Computed values

KScHf2O6 (space group Amm2, #38) was studied in revPBE, where its volume equals 14.3 Å^3/atom.